{"compound": "methyl-terminated amorphous SiO₂ with residual OH (2.8 Si-CH₃ and 1.4 OH per nm²), a model of SiOCH", "system": "reaction O-H* + Ru(tmm)(CO)3 → O-Ru(CO)3(tmm·H)* (Ru(tmm)(CO)3 = tricarbonyl(trimethylenemethane)ruthenium) at a full inhibitor layer of butanoic acid (bound by nPrCOOH + OH* → C4H7O2* + H2O; 0.7 per nm²), slab cell with a surface area of 1.45 nm²", "method": "rev-vdW-DF2//r2SCAN+rVV10", "remark": "not checked against measurements; one patch of a glass that a learned potential made; the slab may have a lower form", "transition-state energy referenced to the reactants at infinite separation [eV]": 2.08, "activation barrier relative to the adsorbed state [eV]": 2.56, "inhibitor-induced shift in transition-state energy (inhibited minus uninhibited surface, each at its best site) [eV]": 1.61, "energy change of reaction from isolated reactants to adsorbed products [eV]": 1.19}
{"compound": "a-HfO₂ (6.7 OH/nm²)", "system": "reaction [C6H5N]H* + Hf(NEtMe)4 → [C6H5N]Hf(NEtMe)3* + HNEtMe (Hf(NEtMe)4 = tetrakis(ethylmethylamido)hafnium) at a full inhibitor layer of aniline (bound by aniline + OH* → C6H6N* + H2O; 4.2 per nm²), slab cell with a surface area of 1.19 nm²", "method": "HSE06-D3(BJ)//r2SCAN+rVV10", "remark": "not checked against measurements; a higher saddle may lie on the way; an unconfirmed saddle; one patch of a glass that a learned potential made", "transition-state energy referenced to the reactants at infinite separation [eV]": 1.69}
{"compound": "W (110), bare", "system": "reaction [CHO2]* + Hf(NMe2)4 → NMe2* + [CHO2]Hf(NMe2)3* (Hf(NMe2)4 = tetrakis(dimethylamido)hafnium) at a full inhibitor layer of HCOOH (bound by HCOOH → CHO2* + ½ H2; 7.4 per nm²), slab cell with a surface area of 1.48 nm²", "method": "optB88-vdW//r2SCAN+rVV10", "remark": "not checked against measurements; from a constrained structure, not a true saddle", "transition-state energy referenced to the reactants at infinite separation [eV]": 4.01, "activation barrier relative to the adsorbed state [eV]": 5.30}
{"compound": "bare Ru(0001)", "system": "reaction Ta(NMe2)5 → C10H29N5Ta* + H* (by C-H scission; Ta(NMe2)5 = pentakis(dimethylamido)tantalum) at a full inhibitor layer of acetylacetone (enol) (bound by Hacac → C5H7O2* + ½ H2; 2.5 per nm²), 1.57 nm² cell", "method": "r2SCAN+rVV10", "remark": "not checked against measurements", "transition-state energy referenced to the reactants at infinite separation [eV]": 0.20, "activation barrier relative to the adsorbed state [eV]": 1.27, "inhibitor-induced shift in transition-state energy (inhibited minus uninhibited surface, each at its best site) [eV]": 2.34}
{"compound": "Cu (111), bare", "system": "reaction Ru(EtCp)2 → C14H17Ru* + H* (by C-H scission; Ru(EtCp)2 = bis(ethylcyclopentadienyl)ruthenium) at a full inhibitor layer of 2,2,6,6-tetramethyl-3,5-heptanedione (enol) (bound by Hthd → C11H19O2* + ½ H2; 1.3 per nm²), less one molecule per cell,, slab cell with a surface area of 1.48 nm²", "method": "r2SCAN+rVV10", "remark": "not checked against measurements; an unconfirmed saddle; the inhibitors move aside, over an unknown barrier", "transition-state energy referenced to the reactants at infinite separation [eV]": 0.34, "activation barrier relative to the adsorbed state [eV]": 1.52, "inhibitor-induced shift in transition-state energy (inhibited minus uninhibited surface, each at its best site) [eV]": 0.38}
{"compound": "hydroxylated monoclinic ZrO2(-111), with 4.5 bridging OH per nm²", "system": "reaction Zr(NMe2)4 → Zr(NMe2)3* + NMe2* (Zr(NMe2)4 = tetrakis(dimethylamido)zirconium) at a full inhibitor layer of acetic acid (bound by AcOH + OH* → C2H3O2* + H2O; 4.5 per nm²), less one molecule per cell,, 1.33 nm² cell", "method": "r2SCAN+rVV10", "remark": "not checked against measurements; from a constrained structure, not a true saddle", "transition-state energy referenced to the reactants at infinite separation [eV]": -0.23, "activation barrier relative to the adsorbed state [eV]": 0.89, "inhibitor-induced shift in transition-state energy (inhibited minus uninhibited surface, each at its best site) [eV]": 1.41}
{"compound": "a-Al₂O₃ (7.2 OH/nm²)", "system": "reaction Mo(CO)6 → Mo(CO)5* + CO at a full inhibitor layer of HCOOH (bound by HCOOH + OH* → CHO2* + H2O; 4.5 per nm²), less one molecule per cell,, slab cell with a surface area of 1.11 nm²", "method": "rev-vdW-DF2//r2SCAN+rVV10", "remark": "not checked against measurements; one patch of a glass that a learned potential made; the slab has a lower form", "transition-state energy referenced to the reactants at infinite separation [eV]": 1.03, "activation barrier relative to the adsorbed state [eV]": 1.52, "energy change of reaction from isolated reactants to adsorbed products [eV]": 0.89, "overall energy change of reaction from isolated reactants to isolated products [eV]": 1.04}
{"compound": "Mo (110), bare", "system": "reaction [C4H9S]* + Mo(C6H6)2 → [C4H9S]Mo(C6H6)* + C6H6 at a full inhibitor layer of butanethiol (bound by BuSH → C4H9S* + ½ H2; 5.9 per nm²), less one molecule per cell,, slab cell with a surface area of 1.54 nm²", "method": "r2SCAN+rVV10", "remark": "not checked against measurements; a structure isn't fully relaxed; from a constrained structure, not a true saddle; its electronic state is in doubt", "transition-state energy referenced to the reactants at infinite separation [eV]": 4.87}
{"compound": "amorphous Si3N4 with 4.3 NH2 and 4.3 NH per nm²", "system": "reaction [CHO2]* + Mo(CO)6 → [CHO2]Mo(CO)5* + CO at a full inhibitor layer of HCOOH (bound by HCOOH + NH2* → CHO2* + NH3; 4.3 per nm²), less one molecule per cell,, 1.16 nm² cell", "method": "ωB97M-V//r2SCAN+rVV10", "remark": "not checked against measurements; its edge-sharing tetrahedra may be unusually reactive; one patch of a glass that a learned potential made; the slab has a lower form", "transition-state energy referenced to the reactants at infinite separation [eV]": 0.56, "activation barrier relative to the adsorbed state [eV]": 1.28, "energy change of reaction from isolated reactants to adsorbed products [eV]": -0.12, "overall energy change of reaction from isolated reactants to isolated products [eV]": 0.13}
{"compound": "bare TiN(100)", "system": "reaction WF6 → WF6* (between the inhibitors) at a full inhibitor layer of aniline (bound by aniline → C6H6N* + ½ H2; 4.5 per nm²), less one molecule per cell,, 1.78 nm² cell", "method": "optB88-vdW//r2SCAN+rVV10", "remark": "not checked against measurements; the top may be a constrained point on the way into the layer", "transition-state energy referenced to the reactants at infinite separation [eV]": -0.59}